DFT results

| compound | symmetry | functional | result |
|---|---|---|---|
| Ti6Zn5Ga | No. 65 | r2SCAN meta-GGA | Ti–Zn nearest-neighbor distance 2.68 Å; Ti–Ga nearest-neighbor distance 2.71 Å |
| LaMg9Ga3 | No. 12 | r2SCAN meta-GGA | Ga 4p orbital occupancy per atom 3.3; occupied Ga 4p band center relative to the Fermi level -2.80 eV |
| C10H16O10Zn | No. 2 | r2SCAN+rVV10 | elastic stiffness constant C45 1.9 GPa; elastic stiffness constant C46 -0.5 GPa; elastic stiffness constant C56 2.7 GPa |
| Cd2AsCl | No. 51 | r2SCAN+rVV10 | Cd–As nearest-neighbor distance 2.52 Å; Cd–Cl nearest-neighbor distance 2.64 Å |
| NbPd4Cu2 | P1 | r2SCAN meta-GGA | average volume per atom 14.3 A^3/atom |
| Tl2PbNi2O6 | C2/m | r2SCAN+U | magnetic moment 0.25 μB/atom |
| Sr4Ta2O9 | No. 176 | r2SCAN meta-GGA | Ta-site V_zz 21.3 ×10²¹ V/m²; Ta quadrupolar asymmetry parameter η_Q 0.00; unsigned quadrupole coupling constant (QCC) of Ta 1634 MHz; max. NQR freq. (Ta) 350 MHz |
| La3CTe | Pnma | r2SCAN+rVV10 | E_f -0.88 eV per atom |